According to HSE06, BiAlO3 (Cmcm) has a net magnetic moment μ of 0.00 Bohr magnetons per atom.

According to r²SCAN+rVV10, elpasolite-type K2NaGaF6 has a net magnetic moment μ of 0.00 Bohr magnetons per atom.

According to r²SCAN+rVV10, La3Ru4I (P-6m2) has a net magnetic moment μ of 0.00 Bohr magnetons per atom.

At the r2SCAN level, KPt3Al2 (P6/mmm) shows a net magnetic moment μ of 0.00 Bohr magnetons per atom.